* CoSi2 (space group Fm-3m), fluorite-type structure, in tension along [100], other stresses relaxed: DFT (r2SCAN) (remark: run without spin, though a magnetic state lies lower at the highest stress; past the first instability in r2SCAN) elastic strain energy per atom under a tensile strain of 60% 1076.1 meV atom⁻¹, elastic strain energy per atom under a tensile strain of 62.5% 1142.7 meV atom⁻¹, elastic strain energy per atom under a tensile strain of 65% 1208.5 meV atom⁻¹
* W (110), bare, dicarbonyl(methylcyclopentadienyl)(nitrosyl)molybdenum adsorbed on a full inhibitor layer of aniline (bound by aniline → C6H6N* + ½ H2; 2.0 per nm²), 1.48 nm² cell: r2SCAN+rVV10 shortest distance from the molecule's N to the surface's W 2.02 Å, shortest distance from the molecule's C to the surface's W 2.05 Å, vertical distance of the precursor's Mo above the undisturbed layer's highest heavy atom 0.0 Å, net Bader charge of the adsorbed molecule -2.88 e
* reaction Ir(Me-amd)(CO)* → Ir(Me-amd)* + CO* on Al/Ir-terminated IrAl(110), Me-amd: N,N'-dimethylacetamidinate: optB88-vdW//rev-vdW-DF2 (remark: this method puts whole depositions too far uphill) surface reaction energy ΔE, each adsorbate in its own cell 0.44 eV
* Mo(C6H6)2 on the 2×1 Si(100) surface, each dimer half OH- and half H-terminated, with the OH ends all on one side of the row, coverage 0.85 per nm², intact: r2SCAN+rVV10 (remark: not checked against measurements; the gap nearly closes, so it's sensitive to the cell and method) ΔE_ads (negative means binding) -0.73 eV